First-principles data

At the r2SCAN level, DyPtAl intermetallic (space group Pnma, #62) shows a shear modulus G of 40 GPa and an E-modulus of 108 GPa.
At the r2SCAN level, potassium platinum germanide (K$_{2}$Pt$_{2}$Ge) (space group C2/c, #15) shows a shear modulus G of 22 GPa and an E-modulus of 58 GPa.
Experimentally, BN (P63/mmc) has a Young's modulus of 84 GPa (hexagonal, ceramic, hot-pressed, parallel direction). Experimentally, BN (cubic, F-43m) has a shear modulus of 405 GPa (polycrystal, 298 K, binderless sintered, grain size 2-12 um). At the r2SCAN+rVV10 level, h-boron nitride (space group P6$_{3}$/mmc, #194) shows a shear modulus G of 100 GPa and an E-modulus of 245 GPa.
At the r2SCAN level, titanium palladium silicide (TiPdSi) (space group Pnma, #62) shows a shear modulus G of 94 GPa and an E-modulus of 241 GPa.
According to r2SCAN, chalcopyrite BeSnAs$_{2}$ (space group I$\bar{4}$2d, #122) has a shear modulus G of 47 GPa and an E-modulus of 114 GPa.
According to r2SCAN, HgBe$_{4}$Te$_{4}$S (space group R3m, #160) has a shear modulus G of 35 GPa and an E-modulus of 87 GPa.
According to r2SCAN, Zr5RuSb3 (space group P63/mcm) has a shear modulus G of 40 GPa and an E-modulus of 109 GPa.
According to r2SCAN+rVV10, ScIr$_{2}$Ga intermetallic (space group Fm$\bar{3}$m, #225) has a shear modulus G of 108 GPa and an E-modulus of 279 GPa.
At the r2SCAN+rVV10 level, Zn6Se7 (space group C2/c) shows a shear modulus G of 24 GPa and an E-modulus of 63 GPa.
At the r2SCAN+U level, actinium manganese oxide (Ac$_{2}$MnO$_{4}$) (space group P4$_{2}$/ncm, #138) shows a shear modulus G of 47 GPa and an E-modulus of 125 GPa.
At the r2SCAN level, scandium tantalum boride (ScTaB$_{4}$) (space group Pbam, #55) shows a shear modulus G of 177 GPa and an E-modulus of 420 GPa.
According to r2SCAN, CaBeGe (space group P4/nmm) has a shear modulus G of 48 GPa and an E-modulus of 115 GPa.
At the r2SCAN level, cubic elpasolite cesium sodium yttrium fluoride shows a shear modulus G of 21 GPa and an E-modulus of 53 GPa.
According to r2SCAN, MgZrSb$_{2}$O$_{8}$ (space group Immm, #71) has a shear modulus G of 97 GPa and an E-modulus of 248 GPa.
According to r2SCAN, cobalt aluminum germanide (Co$_{2}$AlGe) (space group Fm$\bar{3}$m, #225) has a shear modulus G of 96 GPa and an E-modulus of 247 GPa.
According to r2SCAN, YIrH6 (space group R-3m) has a shear modulus G of 42 GPa and an E-modulus of 108 GPa.